interstitial hydrogen near the Si(001)/SiO2 interface (model 2), d = 7.3 Å into Si from interface 1, 2-fold Si coordination for q = +1, 1-fold for q = -1 by HISS (remark: one site in one model; a metastable level in HSE06; its depth differs with its charge; the same calculation in HSE06 missed its lab check) => thermodynamic charge-state transition energy (0/-1) from the top of the silicon valence band 0.93 eV